Computed values

Cd1 O2 Sn1 (space group P4mm, No. 99) (under an applied pressure of 4 GPa) was studied in PBE+D3(BJ) (remark: doubtful: the gap is so narrow that the bands may be inverted), where its hole mass (harmonic mean over directions) equals 0.534 m_e.
S1 Se1 W1 (space group P6̄m2, No. 187) was studied in PW91, where its hole mass (harmonic mean over directions) equals 0.707 m_e.
bismuthyl bromide (space group Pnma, No. 62) (biaxially strained by +2.25% in the (001) plane) was studied in r2SCAN meta-GGA, where its hole mass (harmonic mean over directions) equals 1.127 m_e, its energy relative to the unstrained cell equals 5.561 meV/atom and its mean in-plane stress, positive in tension equals 1.675 GPa.
Ba2BiTaO6 (space group R-3) (+1% biaxial strain in the (0001) plane) was studied in DFT-LDA (remark: doubtful), where its hole mass (harmonic mean over directions) equals 0.423 m_e.
Within DFT (PBE), Cu2InAlO4 (space group P-3m1) (remark: doubtful) is found to have a hole mass (harmonic mean over directions) of 3.372 m_e.
Al2 As5 Ga2 In1 (space group Cm, No. 8) was studied in DFT (PBE), where its hole mass (harmonic mean over directions) equals 0.102 m_e.
scandium tantalate (space group Pmn2₁, No. 31) was studied in DFT (PBEsol) (remark: doubtful), where its hole mass (harmonic mean over directions) equals 4.076 m_e.
Within GFN1-xTB (tight binding), Ge1 Hf1 N8 Si4 (space group Pm, No. 6) (biaxially strained by +1.2% in the (001) plane) (remark: doubtful) is found to have a hole mass (harmonic mean over directions) of 2.668 m_e.